Within PBEsol (partly with r²SCAN force constants) + T-matrix and Boltzmann transport, O_C in 3C-carborundum (q = +1, 1 unpaired spin, defect density 1e20 cm⁻³, without phonon-carrier scattering) (remark: the same calculation in r2SCAN missed its lab check on dopants that give free carriers; leaves out scattering by the defect's spin or reorientation) is found to have a lattice thermal conductivity at room temperature with defect scattering from the mass difference only of 477 W/(m K).

Within PBEsol (partly with r²SCAN force constants) + T-matrix and Boltzmann transport, Mo_B in zincblende boron monoarsenide (defect density 1e20 cm-3, +1 charge state, 2 unpaired spins, electron-phonon scattering not included) (remark: the same calculation in r2SCAN missed its lab check on dopants that give free carriers; leaves out scattering by the defect's spin or reorientation; from a small supercell, whose images affect the defect strongly) is found to have a lattice thermal conductivity (T = 300 K, boundary mean free path Λ_b = 20 nm) of 16.7 W/(m K), a lattice thermal conductivity (T = 300 K, boundary mean free path Λ_b = 100 nm) of 39.2 W/(m K) and a lattice thermal conductivity (T = 300 K, boundary mean free path Λ_b = 1000 nm) of 65.5 W/(m K).

Within r²SCAN + T-matrix and Boltzmann transport, O on Ge's site in diamond-cubic Ge [Fd-3m] (neutral, O relaxed off the site, 1e20 defects/cm³) (remark: this method missed its lab check; rough, as an atom is too loosely held to be harmonic; sensitive to a small gap between the defect's levels) is found to have a lattice thermal conductivity at room temperature with defect scattering from the mass difference only of 52.5 W/(m K) and a LTC at room temperature with the defect modelled solely by changes in interatomic force constants of 21.8 W/(m K).

Within PBEsol (partly with r²SCAN force constants) + T-matrix and Boltzmann transport, B on Be's site in wurtzite BeO [P63mc] (charge +1, no free-carrier scattering, 1e20 defects/cm³, averaged over directions) (remark: the same calculation in r2SCAN missed its lab check on dopants that give free carriers) is found to have a lattice thermal conductivity at room temperature with defect scattering from the mass difference only of 368 W/(m K).

Within r²SCAN + T-matrix and Boltzmann transport, Sb on Si's site in diamond cubic Si [Fd-3m] (charge +1, no free-carrier scattering, 1e20 defects/cm³) (remark: this method missed its lab check on dopants that give free carriers) is found to have a lattice thermal conductivity (T = 300 K, boundary mean free path Λ_b = 20 nm) of 13.8 W/(m K), a lattice thermal conductivity (T = 300 K, boundary mean free path Λ_b = 100 nm) of 26.8 W/(m K) and a lattice thermal conductivity (T = 300 K, boundary mean free path Λ_b = 1000 nm) of 40.9 W/(m K).

Within PBEsol (partly with r²SCAN force constants) + T-matrix and Boltzmann transport, Cl_N in aluminium nitride (charge state +2, free-carrier scattering neglected, directionally averaged) (remark: the same calculation in r2SCAN missed its lab check on dopants that give free carriers; the defect's scattering is probably a little low) is found to have a κ_ph (T = 300 K, n_def = 1 × 10¹⁷ cm⁻³) of 312 W/(m K), a phononic thermal conductivity at room temperature with 1 × 10¹⁸ defects per cubic centimeter of 306 W/(m K), a lattice thermal conductivity (LTC) with 1 × 10^19 defects/cm^3 at room temperature of 263 W/(m K), a 300 K lattice thermal conductivity at a defect density of 1E20 cm-3 of 150 W/(m K) and a 300 K lattice thermal conductivity at a defect density of 1E21 cm-3 of 61.7 W/(m K).

Within PBEsol (partly with r²SCAN force constants) + T-matrix and Boltzmann transport, Au_In in rhombohedral IGZO [R3m, #160] (ordered structure, charge state +2, phonon-carrier scattering neglected, defect concentration 1×10²⁰ cm⁻³, directionally averaged) (remark: the same calculation in r2SCAN missed its lab check on dopants that give free carriers; the defect's scattering is probably a little low; the change in the bonds probably reaches beyond the atoms calculated; the real, disordered material conducts heat much less well) is found to have a LTC at room temperature with the defect modelled solely by changes in interatomic force constants of 19.9 W/(m K).

B_P in indium monophosphide (charge state -2, free-carrier scattering neglected) was studied in r²SCAN + T-matrix and Boltzmann transport (remark: this method missed its lab check on dopants that give free carriers; the defect's scattering is probably a little low), where its κ_ph (T = 300 K, n_def = 1 × 10¹⁷ cm⁻³) equals 64.2 W/(m K), its phononic thermal conductivity at room temperature with 1 × 10¹⁸ defects per cubic centimeter equals 63.6 W/(m K), its lattice thermal conductivity (LTC) with 1 × 10^19 defects/cm^3 at room temperature equals 58.6 W/(m K), its 300 K lattice thermal conductivity at a defect density of 1E20 cm-3 equals 38.9 W/(m K) and its 300 K lattice thermal conductivity at a defect density of 1E21 cm-3 equals 19.9 W/(m K).

Within HSE06 (partly with r²SCAN force constants) + T-matrix and Boltzmann transport, interstitial H in C [Fd-3m] (neutral, 1 unpaired electron, 1e20 defects/cm³) (remark: the same calculation in r2SCAN missed its lab check; leaves out scattering by the defect's spin or reorientation; from a small supercell, whose images affect the defect strongly) is found to have a lattice thermal conductivity (T = 300 K, boundary mean free path Λ_b = 20 nm) of 69.8 W/(m K), a lattice thermal conductivity (T = 300 K, boundary mean free path Λ_b = 100 nm) of 225 W/(m K) and a lattice thermal conductivity (T = 300 K, boundary mean free path Λ_b = 1000 nm) of 630 W/(m K).

As_Ga in α-gallium sesquioxide [R-3c, #167] (charge state 0, defect concentration 1×10²⁰ cm⁻³, orientational average) was studied in r²SCAN + T-matrix and Boltzmann transport (remark: this method missed its lab check; may not be converged in the phonon mesh), where its lattice thermal conductivity at room temperature with defect scattering from the mass difference only equals 16.3 W/(m K) and its LTC at room temperature with the defect modelled solely by changes in interatomic force constants equals 14.1 W/(m K).

O on N's site in β-Si3N4 [P63/m] (2c (on the threefold axis) N site, charge +1, no free-carrier scattering, 1e20 defects/cm³, averaged over directions) was studied in HSE06 (partly with r²SCAN force constants) + T-matrix and Boltzmann transport (remark: the same calculation in r2SCAN missed its lab check on dopants that give free carriers; the defect's scattering is probably a little low; this method makes the pure crystal's conductivity far too high), where its LTC at room temperature with the defect modelled solely by changes in interatomic force constants equals 187 W/(m K).

Within r²SCAN + T-matrix and Boltzmann transport, Mo on Al's site in alpha-Al2O3 [R-3c] (charge +3, no free-carrier scattering, 1e20 defects/cm³, averaged over directions) (remark: this method missed its lab check on dopants that give free carriers; may not be converged in the phonon mesh) is found to have a lattice thermal conductivity at room temperature with defect scattering from the mass difference only of 31.7 W/(m K).

F_N in cubic boron nitride [F-43m, #216] (q = +1, 1 unpaired spin, without phonon-carrier scattering) was studied in HSE06 (partly with r²SCAN force constants) + T-matrix and Boltzmann transport (remark: the same calculation in r2SCAN missed its lab check on dopants that give free carriers; the defect's scattering is probably a little low; leaves out scattering by the defect's spin or reorientation; from a small supercell, whose images affect the defect strongly; rough, as an atom is too loosely held to be harmonic; rough, as its distortion may be an artifact of one k-point), where its κ_ph (T = 300 K, n_def = 1 × 10¹⁷ cm⁻³) equals 902 W/(m K), its phononic thermal conductivity at room temperature with 1 × 10¹⁸ defects per cubic centimeter equals 875 W/(m K), its lattice thermal conductivity (LTC) with 1 × 10^19 defects/cm^3 at room temperature equals 721 W/(m K), its 300 K lattice thermal conductivity at a defect density of 1E20 cm-3 equals 321 W/(m K) and its 300 K lattice thermal conductivity at a defect density of 1E21 cm-3 equals 62.9 W/(m K).

Within r²SCAN + T-matrix and Boltzmann transport, Er_Si in zincblende GeSi (ordered supercell, defect charge +1, Er displaced from the lattice site after relaxation, excluding scattering by free carriers) (remark: this method missed its lab check on dopants that give free carriers; rough, as it's largely extrapolated to long waves; rough, as its electronic state depends on the k-points; the real, disordered material conducts heat much less well; sensitive to a small gap between the defect's levels) is found to have a 300 K lattice thermal conductivity at a defect density of 1E21 cm-3 of 8.01 W/(m K).

Within r²SCAN + T-matrix and Boltzmann transport, Ti_Sn in rutile tin(IV) oxide [P4_2/mnm, #136] (uncharged defects, concentration 1×10^20 cm^-3) (remark: this method missed its lab check) is found to have an in-plane (⊥ c) lattice thermal conductivity at room temperature of 37.0 W/(m K) and a lattice thermal conductivity along the c axis at room temperature of 53.1 W/(m K).

As_Hf in monoclinic hafnium(IV) oxide [P2_1/c, #14] (-1 charge state, 1 × 10²⁰ defects per cm³, excluding scattering by free carriers, isotropic average) was studied in PBEsol (partly with r²SCAN force constants) + T-matrix and Boltzmann transport (remark: the same calculation in r2SCAN missed its lab check on dopants that give free carriers; the defect's scattering is probably a little low; the host's anharmonic force constants fit less well than usual), where its lattice thermal conductivity (T = 300 K, boundary mean free path Λ_b = 20 nm) equals 4.95 W/(m K), its lattice thermal conductivity (T = 300 K, boundary mean free path Λ_b = 100 nm) equals 7.67 W/(m K) and its lattice thermal conductivity (T = 300 K, boundary mean free path Λ_b = 1000 nm) equals 10.7 W/(m K).

As_i in magnesium monoxide (charge state +3, free-carrier scattering neglected) was studied in HSE06 (partly with r²SCAN force constants) + T-matrix and Boltzmann transport (remark: the same calculation in r2SCAN missed its lab check on dopants that give free carriers; the defect's scattering is probably a little low), where its κ_ph (T = 300 K, n_def = 1 × 10¹⁷ cm⁻³) equals 54.8 W/(m K), its phononic thermal conductivity at room temperature with 1 × 10¹⁸ defects per cubic centimeter equals 54.2 W/(m K), its lattice thermal conductivity (LTC) with 1 × 10^19 defects/cm^3 at room temperature equals 49.2 W/(m K), its 300 K lattice thermal conductivity at a defect density of 1E20 cm-3 equals 29.3 W/(m K) and its 300 K lattice thermal conductivity at a defect density of 1E21 cm-3 equals 10.7 W/(m K).

Within HSE06 (partly with r²SCAN force constants) + T-matrix and Boltzmann transport, Ge_In in bixbyite diindium trioxide [Ia-3, #206] (In position of site symmetry S6, defect charge +1, defect density 1E20/cm³, electron-phonon scattering not included) (remark: the same calculation in r2SCAN missed its lab check on dopants that give free carriers) is found to have a lattice thermal conductivity at room temperature with defect scattering from the mass difference only of 12.6 W/(m K).

Within HSE06 (partly with r²SCAN force constants) + T-matrix and Boltzmann transport, Sb_In in indium mononitride (+2 charge state, 1 × 10²⁰ defects per cm³, excluding scattering by free carriers, isotropic average) (remark: the same calculation in r2SCAN missed its lab check on dopants that give free carriers; the defect's scattering is probably a little low) is found to have a lattice thermal conductivity (T = 300 K, boundary mean free path Λ_b = 20 nm) of 11.2 W/(m K), a lattice thermal conductivity (T = 300 K, boundary mean free path Λ_b = 100 nm) of 27.1 W/(m K) and a lattice thermal conductivity (T = 300 K, boundary mean free path Λ_b = 1000 nm) of 54.8 W/(m K).

Within HSE06 (partly with r²SCAN force constants) + T-matrix and Boltzmann transport, Zn_Ga in gallium mononitride (charge state -1, free-carrier scattering neglected, directionally averaged) (remark: the same calculation in r2SCAN missed its lab check on dopants that give free carriers; the defect's scattering is probably a little low) is found to have a κ_ph (T = 300 K, n_def = 1 × 10¹⁷ cm⁻³) of 239 W/(m K), a phononic thermal conductivity at room temperature with 1 × 10¹⁸ defects per cubic centimeter of 238 W/(m K), a lattice thermal conductivity (LTC) with 1 × 10^19 defects/cm^3 at room temperature of 231 W/(m K), a 300 K lattice thermal conductivity at a defect density of 1E20 cm-3 of 190 W/(m K) and a 300 K lattice thermal conductivity at a defect density of 1E21 cm-3 of 108 W/(m K).